Simulation summary

With LAK, we obtain for La on Zr's site in a stack of monoclinic ZrO2(010) between TiN(001) electrodes with 5.5 more O per nm² (distance to the outermost electrode plane 8.5 Å, interface 1, in ZrO2 (monoclinic), coordination 7 O, sheet density 9.2×10¹³ cm⁻²) (remark: one site in one model; not checked against measurements) an E^f(EF = EF,electrode) with μ_La from dhcp La and μ_Zr from hcp Zr of 1.65 eV.
With HSE06 hybrid DFT, we obtain for V_O in a TiN(001)/m-HfO2(010)/TiN(001) stack (2.0 Å from the outermost electrode layer at interface 1, site with 3 Hf + 1 Ti nearest neighbours, areal density 9.4×10¹³ cm⁻²) (remark: one site in one model; not checked against measurements) a defect formation energy for electrons exchanged with the electrode Fermi level, with respect to O2 molecules of 5.55 eV, an energy of O uptake by the electrode from this site onto an interior N site, the N relocating towards or into the interface (negative when downhill) of 5.92 eV, an O scavenging energy, site to pre-existing electrode N vacancy (negative if favorable) of 1.54 eV and an energy to move O from this site to the nearer interface (negative if favorable) of -0.30 eV.
With HSE06 hybrid DFT, we obtain for Al on Hf's site in a stack of monoclinic HfO2(001) between Ti3AlC(001) electrodes (5.2 Å from the electrode's outer plane at interface 1, in the monoclinic HfO2, at a site bonded to 7 O, 7.5×10¹³ per cm²) (remark: one site in one model; run without spin; a hybrid's energy for a metal is a doubtful reference; not checked against measurements) a defect formation energy with EF at the electrode's Fermi level, referenced to bulk fcc Al and hcp Hf of 1.37 eV.
Calculations on H on O's site in a stack of amorphous SiO2 between Mo(110) electrodes with 1.8 more O per nm² (1.1 Å from the electrode's outer plane at interface 1, at a site bonded to 2 Mo + 1 Si, 8.9×10¹³ per cm²) with HSE06 hybrid DFT (remark: one site in one model; the defect moves or rebonds away from this site; includes a wider rearrangement of the stack; not checked against measurements) yield a formation energy with the electron reservoir at the electrode Fermi level and H2 and O2 molecules as the atomic reservoirs of 3.38 eV.